First-principles data

r²SCAN ΔSCF on r²SCAN+rVV10 geometries gives a surface Ti atom (bonded to 5 O, and to O of the adsorbate; 2.7 Å below the adsorbate-free surface's top heavy atom; one of 2 alike) beside intact adsorbed RuO4 on chlorinated rutile TiO2(110), with 2.6 terminal Cl and 2.6 bridging Cl per nm² (at a coverage of 0.87/nm²) (remark: its lab check passed, but had no case like this; the substrate's Ti line converged slowly; less sure, as electrons probably drifted into a level that the hole pulls down; less sure for a transition metal in a compound) a Ti 2p3/2 BE shift from the substrate signal of -0.15 eV and a final-state component of the Ti 2p3/2 CLS (referenced to the substrate line) of 0.12 eV.